Calculated properties

## ordered Zr0.25Hf0.25Ti0.5O2 [C222]
DFT (LDA) results
remark: doubtful: it includes the strain energy of another functional's geometry
ΔH_mix relative to ZrTi3O8 (C222) and ZrHf3O8 (C222): 15.90 meV/atom